With HSE, we obtain for the (Be_Ga–As_Ga) defect complex in gallium arsenide (GaAs) (charge 0, spin 1/2, about Cs symmetry, nucleus: As with 3 Ga at 2.48 to 2.49 Å and 1 As at 2.52 Å, 4.13 Å from the atom with the most spin, mean of 2 alike) (remark: the isotropic part lacks core polarization; in a test radical the isotropic part was over 25% off the all-electron value) an isotropic hyperfine coupling to arsenic-75 of 111 MHz and a ⁷⁵As anisotropic HFCC (A∥ − A_iso)/2 of 45.3 MHz.